{"compound": "Au6AlSe2", "space_group": "P2_1/m, no. 11", "method": "r²SCAN", "remark": "on (001)", "r2SCAN-calculated potential of zero charge (PZC) [V]": 1.52, "double-layer capacitance (r2SCAN) [μF/cm²]": 14.1}